{"compound": "trigonal ZrTi2S6", "space_group": "P-3m1", "method": "PBE+D3(BJ)", "single-crystal elastic constant C44 [GPa]": 16.80, "Poisson's ratio (Voigt–Reuss–Hill average)": 0.198}
{"compound": "rhombohedral Nb2Ti2HfN5", "space_group": "R3m", "system": "[0001] axis strained uniaxially by +1%", "method": "PBE", "average Poisson strain [%]": -0.297}
{"compound": "orthorhombic Zr2SrBaO6", "space_group": "Pmm2", "method": "PBEsol", "theoretical minimum direct energy gap [eV]": 3.452}
{"compound": "delafossite copper indium oxide", "space_group": "R-3m", "method": "MACE-MPA-0+D3(BJ) (machine-learned potential)", "isotropic shear modulus μ (Hill approximation) [GPa]": 29.91, "Hill-averaged Young's modulus [GPa]": 82.53, "single-crystal elastic constant C11 [GPa]": 151.4, "single-crystal elastic constant C12 [GPa]": 68.50, "single-crystal elastic constant C13 [GPa]": 87.40, "single-crystal elastic constant C33 [GPa]": 295.8}
{"compound": "trigonal TaNb4ZrN6", "space_group": "P3m1", "method": "r2SCAN+rVV10", "density of states N(E) averaged over approximately E_F ± 0.4 eV [states/eV per atom]": 0.402}
{"compound": "rhombohedral Cu2OSe", "space_group": "R-3m", "method": "revPBE", "density of states N(E) averaged over approximately E_F ± 0.2 eV [states/eV per atom]": 0.504, "⟨v_F⟩ [10⁵ m/s]": 4.714}
{"compound": "WMo3N2", "space_group": "C2/m", "system": "-1% biaxial strain in the (010) plane", "method": "r2SCAN", "maximum first-shell N–neighbour separation r_max [Å]": 2.136, "strain along the (010) plane normal [%]": 0.645}
{"compound": "Ni2AsSb", "space_group": "P-6m2", "system": "at 2 GPa", "method": "SevenNet-l3i5 (machine-learned potential)", "volume per atom [Å^3/atom]": 15.9}
{"compound": "hexagonal CrTaN2", "space_group": "P-6m2", "system": "pressure: 6 GPa", "method": "PBEsol", "magnetization M [μB/atom]": 0.15}
{"compound": "TiAl2", "space_group": "I4/mmm", "method": "RPBE", "theoretical E_g [eV]": 0.00}
{"compound": "tetragonal CoFeMo4B4", "space_group": "P4/m", "system": "-1% (110) biaxial strain", "method": "PBE", "density of states N(E) averaged over approximately E_F ± 0.2 eV [states/eV per atom]": 0.562, "electron spin polarization in an energy window around E_F [%]": -18.30, "largest on-site spin moment [μ_B]": 1.791, "energy difference ΔE with respect to the unstrained lattice [meV atom⁻¹]": 4.015, "mean in-plane normal stress in the tension-positive convention [GPa]": -5.964}
{"compound": "Ba2ZnSb2", "space_group": "Ibam", "method": "PBEsol", "maximum first-shell Zn–neighbour separation r_max [Å]": 2.756}
{"compound": "alpha-Ga4GeO8", "space_group": "C2/m", "system": "pressure: 3 GPa", "method": "HSE06@PBE", "theoretical E_g [eV]": 3.89}
{"compound": "1T-HfSe2", "space_group": "P-3m1", "system": "+3.6% shear strain between [11-20] and [0001]", "method": "rev-vdW-DF2", "remark": "without LO-TO splitting", "highest-frequency Γ mode without LO–TO splitting [cm-1]": 212}
{"compound": "Ru3Rh", "space_group": "Pmm2", "method": "PBEsol", "density of states N(E) averaged over approximately E_F ± 0.2 eV [states/eV per atom]": 0.878, "⟨v_F⟩ [10⁵ m/s]": 5.143}
{"compound": "tetragonal Nb2Al2Mg3BaO12", "space_group": "I4mm", "method": "PBE", "theoretical E_g [eV]": 0.91}